Nb₂CN(100) slab (Imm2, orthorhombic), 6.0 Å film by PBE => electron work function 3.97 eV
Cs2HfCl6 (Fm-3m), (111) surface, 5.9 Å film by PBE => E_vac − E_CBM 2.48 eV
TiNbO4 (I-4m2), (100) surface, 7.9 Å film by PET-OMat-S (machine-learned potential) => surface energy per unit area 0.60 J/m2
ordered Zr₀.₅Ti₀.₅O₂(100) slab (C2/m, monoclinic), 5.1 Å film by revPBE => E_vac − E_VBM 5.42 eV